First-principles data

r2SCAN gives EuO₄Sb (P2₁/c) an effective mass of electrons along the crystallographic b axis of 7.2 m₀ and a me* at 4° from the ab-plane normal of 15 m₀.
r2SCAN predicts that HfLa₂O₆Zn (R3̄) has an in-plane (ab) electron effective mass of 4.5 m₀ and a me*[001] of 2.7 m₀.
r2SCAN gives GeO₆Rb₄Si (Cm) an effective electron mass at 2° to the a direction of 0.44 m₀, a me* at 2° from the ab-plane normal of 0.46 m₀ and an effective mass of electrons along the crystallographic b axis of 0.47 m₀.
r2SCAN predicts that O₄Tl₂W (P3̄m1) has an in-plane (ab) electron effective mass of 0.98 m₀ and a me*[001] of 1.5 m₀.